compound & system & theory & remark & result \\
\hline
CoCl2(10-14) surface & ligand transfer Cl* + HCOOH → HCOO* + HCl, which hands HCOO to a top Co atom (originally bonded to 5 Cl), surface unit cell of 1.49 nm² & rev-vdW-DF2//r²SCAN+rVV10 & r2SCAN+rVV10 missed its lab check on barriers & E(TS) − E(adsorbed state) 0.93 eV; TS energy relative to separated reactants 0.19 eV; reverse barrier from the adsorbed products 0.05 eV; effective activation energy E_a,eff (largest uphill climb from any state to a later one, desorption included) 1.06 eV \\
α-AlF3(01-12) at its sixfold site & ligand transfer F* + Al(CH3)3 → CH3* + AlF(CH3)2, which hands CH3 to a top Al atom (originally bonded to 6 F), 1.92 nm² cell & RPBE//r²SCAN+rVV10 & r2SCAN+rVV10 missed its lab check on barriers; a higher saddle may lie on the way; a lower path may exist; much of the barrier may be the way back from a partly reacted state; the saddle may be that of another motion & E(TS) − E(adsorbed state) 1.41 eV; TS energy relative to separated reactants 0.80 eV; reverse barrier from the adsorbed products 1.65 eV; effective activation energy E_a,eff (largest uphill climb from any state to a later one, desorption included) 1.41 eV \\
a-SiO2 with 4.1 OH/nm² & etch step (*O)3Si(OH) + HCl(g) → (*O)2SiCl(OH) + *OH (HCl breaking the Si-O back bond), one Si at the site coordinated before the step to O at 1.59, 1.61, 1.64 and 1.65 Å, 1.45 nm² simulation cell & rev-vdW-DF2//r²SCAN+rVV10 & r2SCAN+rVV10 missed its lab check on barriers; one patch of a glass that a learned potential made; one site of one small amorphous model; the surface is metastable, as it has a lower form & E(TS) − E(adsorbed state) 1.24 eV; TS energy relative to separated reactants 0.77 eV; E_b,rev 0.20 eV \\
Si(100)-(2×1), with one F on each dimer atom & etch step (*Si)CF3 → *SiF + CF2(g) (CF2 leaving; once the site has reacted with 2 F2; C in place of the reacting Si atom), 1.18 nm² cell & r²SCAN+rVV10 & this method missed its lab check on barriers; a lower path may exist; other bonds change too; the saddle covers only part of the step & forward barrier height ΔE‡ 1.35 eV; largest forward energy span between any two states of the reaction profile, including desorption 1.40 eV \\
InF3(01-12) surface & ligand transfer F* + Hacac → acac* + HF, which hands acac to a top In atom (originally bonded to 6 F), surface unit cell of 1.17 nm² & rev-vdW-DF2//r²SCAN+rVV10 & r2SCAN+rVV10 missed its lab check on barriers; the barrier may be largely the molecule's release from another site & E(TS) − E(adsorbed state) 0.57 eV; TS energy relative to separated reactants -0.36 eV; reverse barrier from the adsorbed products 0.23 eV \\
clean Cu(111) & etch step CH3F(g) → CH3 (on 3 Cu) + F (on 3 Cu) (CH3F breaking its C-F bond), surface unit cell of 0.88 nm² & RPBE//r²SCAN+rVV10 & not checked against measurements & E(TS) − E(adsorbed state) 1.47 eV; TS energy relative to separated reactants 1.68 eV; E_b,rev 1.33 eV; max_(i<j) (E_j − E_i) along the reaction path 1.68 eV \\
bare Si0.5Ge0.5(100) slab whose surface dimers are buckled with p(2×2) periodicity & reaction Si2H6 → SiH2(SiH3)* + H*, 1.22 nm² surface unit cell & r²SCAN+rVV10 & this method missed its lab check on barriers; a lower path may exist; one random arrangement of the alloy & surface reaction barrier starting from the adsorbed state 0.19 eV; TS energy relative to separated reactants -0.44 eV \\
(-111) facet of monoclinic HfO2 bearing 2.3 terminal and 6.9 bridging chlorine atoms per square nanometer & reaction Cl* + BuSH → SBu* + HCl (BuSH = butanethiol), 1.31 nm² surface unit cell & ωB97M-V//r²SCAN+rVV10 & r2SCAN+rVV10 missed its lab check on barriers; includes the strain of a crowded layer & surface reaction barrier starting from the adsorbed state 1.91 eV; TS energy relative to separated reactants 1.31 eV \\
ZnF2(110) surface & ligand transfer F* + Si(CH3)4 → CH3* + SiF(CH3)3, which hands CH3 to a top Zn atom (originally bonded to 5 F), surface unit cell of 1.65 nm² & RPBE//r²SCAN+rVV10 & r2SCAN+rVV10 missed its lab check on barriers & E(TS) − E(adsorbed state) 1.70 eV; TS energy relative to separated reactants 2.02 eV; reverse barrier from the adsorbed products 1.32 eV; effective activation energy E_a,eff (largest uphill climb from any state to a later one, desorption included) 2.02 eV \\
unpassivated GaN(10-10) surface & reaction MoO2Cl2 → MoO2Cl* + Cl* (dissociative adsorption), surface cell area 0.99 nm² & HSE06-D3(BJ)//r²SCAN+rVV10 & r2SCAN+rVV10 missed its lab check on barriers; a higher saddle may lie on the way; the saddle covers only a later part of the step; the saddle may be that of another motion & activation barrier from the start of the path 0.50 eV; transition state energy with respect to the isolated reactants -3.36 eV; energy barrier of the reverse step 0.32 eV \\
bare C54-TiSi2(001) & reaction HfCp2Me2 → Hf(C5H5)Me2* + C5H5* (HfCp2Me2 = bis(cyclopentadienyl)dimethylhafnium), 1.57 nm² cell & optB88-vdW//r²SCAN+rVV10 & r2SCAN+rVV10 missed its lab check on barriers; a lower, reacted state exists; other bonds change too; the saddle may be that of another motion; the slab has a lower form & surface reaction barrier starting from the adsorbed state 0.34 eV \\
clean (010) face of β-Ga2O3 & reaction HfCl4 → HfCl3* + Cl* (dissociative adsorption), surface cell area 1.37 nm² & HSE06-D3(BJ)//r²SCAN+rVV10 & r2SCAN+rVV10 missed its lab check on barriers & barrier height referenced to the adsorbed state 0.16 eV; transition state energy with respect to the isolated reactants -3.88 eV; energy barrier of the reverse step 0.37 eV \\
amorphous AlOF & ligand transfer F* + Si(CH3)4 → CH3* + SiF(CH3)3, which hands CH3 to a top Al atom (originally bonded to 4 F and 2 O), 1.39 nm² cell & RPBE//r²SCAN+rVV10 & r2SCAN+rVV10 missed its lab check on barriers; one site of one small amorphous model; the starting site has a lower form & E(TS) − E(adsorbed state) 2.30 eV; TS energy relative to separated reactants 2.64 eV; reverse barrier from the adsorbed products 0.75 eV; effective activation energy E_a,eff (largest uphill climb from any state to a later one, desorption included) 2.64 eV \\
silicon-rich amorphous SiN:H network in which H makes up 13% of the atoms (Si52N56H16 cell) & reaction Si-N + H2O → Si-OH + H-N of one molecule with one Si-N bond, single representative site, d(Si–N) = 1.75 Å, attacked Si coordination: 1 H + 3 N, leaving N coordination: 3 Si, ∠Si–N–Si = 108° and 125° to the breaking bond & rev-vdW-DF2 on r²SCAN+rVV10 geometries & barely checked against measurements; the glass is a bond-switching model; other bonds change too; probably about 0.2 eV too low, to judge by coupled cluster on molecules; the attacked bond doesn't fully break & activation energy relative to the molecule's lowest-energy state next to the bond 1.80 eV \\
amorphous Si3N4 surface with 4.3 NH2 nm⁻² and 4.3 NH nm⁻² & reaction N-H* + Hf(NEtMe)4 → N-Hf(NEtMe)3* + HNEtMe (Hf(NEtMe)4 = tetrakis(ethylmethylamido)hafnium) at a full inhibitor layer of acetic acid (bound by AcOH + NH2* → C2H3O2* + NH3; 4.3 per nm²), less one molecule per cell,, 1.16 nm² surface unit cell & r²SCAN+rVV10 & not checked against measurements; crowded by its periodic images; its edge-sharing tetrahedra may be unusually reactive; one patch of a glass that a learned potential made; the slab has a lower form & surface reaction barrier starting from the adsorbed state 1.28 eV \\
hydroxylated m-ZrO2(-111), bridging OH coverage 4.5 nm⁻² & reaction SiMe2(NMe2)2 → SiMe2(NMe2)* + NMe2* (SiMe2(NMe2)2 = bis(dimethylamino)dimethylsilane), 1.33 nm² surface unit cell & HSE06-D3(BJ)//r²SCAN+rVV10 & r2SCAN+rVV10 missed its lab check on barriers; a lower path may exist; includes a rearrangement of the surface & surface reaction barrier starting from the adsorbed state 1.75 eV \\
hydrogenated amorphous silicon nitride (SiN:H) with 20% H (modelled as Si44N62H26) & reaction Si-H + NH3 → Si-NH2 + H2 of one molecule with one Si-H bond, mean over 3 typical bonds & rev-vdW-DF2 on r²SCAN+rVV10 geometries & barely checked against measurements; the glass is a bond-switching model; probably about 0.2 eV too low, to judge by coupled cluster on molecules & activation energy relative to the molecule's lowest-energy state next to the bond 2.11 eV \\
hydroxylated anatase TiO2(001) surface with a terminal OH density of 4.7 nm⁻² & reaction O-H* + SiMe3(NMe2) → O-SiMe3* + HNMe2 (first ligand exchange), surface cell area 1.28 nm² & RPBE//r²SCAN+rVV10 & r2SCAN+rVV10 missed its lab check on barriers; a barrierless path may exist; a higher saddle may lie on the way; a lower path may exist; the saddle covers only a later part of the step & reaction barrier starting from an intermediate, E_act 1.24 eV; transition state energy with respect to the isolated reactants 0.93 eV; reverse barrier from the adsorbed products 1.50 eV \\
amorphous Al2O3 with 7.2 OH per nm² & reaction O-H* + HfCp(OMe)3 → O-Hf(C5H5)(OMe)2* + MeOH (HfCp(OMe)3 = (cyclopentadienyl)trimethoxohafnium), 1.11 nm² cell & ωB97M-V//r²SCAN+rVV10 & r2SCAN+rVV10 missed its lab check on barriers; a lower path may exist; one patch of a glass that a learned potential made; the slab has a lower form & surface reaction barrier starting from the adsorbed state 0.32 eV; TS energy relative to separated reactants -1.79 eV \\
TiN(100) (clean surface) & reaction HfCp(OMe)3 → Hf(C5H5)(OMe)2* + OMe* (HfCp(OMe)3 = (cyclopentadienyl)trimethoxohafnium), 1.16 nm² surface unit cell & r²SCAN+rVV10 & this method missed its lab check on barriers; crowded by its periodic images & surface reaction barrier starting from the adsorbed state 1.42 eV; TS energy relative to separated reactants -1.98 eV \\
a-Ta2O5 (4.7 OH/nm²) & reaction OH* + Hacac → acac* + H2O (Hacac = acetylacetone (enol)), 1.27 nm² surface unit cell & r²SCAN+rVV10 & this method missed its lab check on barriers; one patch of a glass that a learned potential made; the slab has a lower form & surface reaction barrier starting from the adsorbed state 0.30 eV; TS energy relative to separated reactants -1.07 eV \\
NH2/OH/NH-terminated amorphous Si2N2O (1.7, 3.4 and 3.4 groups/nm², respectively) & reaction BuSH → SBu* + H* (by S-H scission, opening one of the surface's Si-N bonds; BuSH = butanethiol), 1.18 nm² surface unit cell & HSE06-D3(BJ)//r²SCAN+rVV10 & r2SCAN+rVV10 missed its lab check on barriers; its edge-sharing tetrahedra may be unusually reactive; one patch of a glass that a learned potential made; the slab has a lower form & surface reaction barrier starting from the adsorbed state 1.47 eV; TS energy relative to separated reactants 0.67 eV \\
amorphous-phase HfOF2 & ligand transfer F* + SiCl4 → Cl* + SiFCl3, which hands Cl to a top Hf atom (originally bonded to 6 F), surface unit cell of 1.39 nm² & ωB97M-V//r²SCAN+rVV10 & r2SCAN+rVV10 missed its lab check on barriers; a higher saddle may lie on the way; one site of one small amorphous model & E(TS) − E(adsorbed state) 1.07 eV; TS energy relative to separated reactants 0.36 eV; reverse barrier from the adsorbed products 0.93 eV; effective activation energy E_a,eff (largest uphill climb from any state to a later one, desorption included) 1.07 eV \\
Cl-terminated Si(001)-(2×1) with one subsurface P atom directly below the reaction site & reaction SiH4(g) + Cl* → H* + SiH3Cl(g) (exchange with a surface group; the two bonds swap partners) at a surface Si atom, surface cell area 2.36 nm² & rev-vdW-DF2//r²SCAN+rVV10 & not checked against measurements & barrier height referenced to the adsorbed state 1.45 eV; transition state energy with respect to the isolated reactants 1.32 eV; reverse barrier from the adsorbed products 1.09 eV \\